Computed values

With hybrid DFT (HSE06), we obtain for ordered Mg0.2Hg0.8O in I-4 an atomic volume of 16.3 Å³ per atom.
Calculations on ordered Ga0.2Al0.8As in I-4m2 with DFT (r2SCAN) yield an atomic volume of 22.8 Å³ per atom.